Computed values

Crystal  Symmetry  System  Method  Phonon ⟨Γ/ω⟩ at room temperature (MLIP, BTE) [%]  Fractional contribution of the wave-like channel to κ_ph at room temperature from the BTE using a machine-learning potential (MLP) [%]  Γ_4ph/Γ_total of heat-carrying modes (300 K, BTE, ML potential) [%]  Λ_50 at room temperature (phonon BTE, MLIP) [nm]
LuVGe  I4/mmm  temperature: 300  Boltzmann equation in PET-OMat, on a structure that the potential relaxed and DFT didn't  1.40  2.00  5.0  28.3
Ti4Mn4N  R-3m  temperature: 300  Boltzmann equation in PET-OMat, on a structure that the potential relaxed and DFT didn't  0.23  1.68  4.9  71.6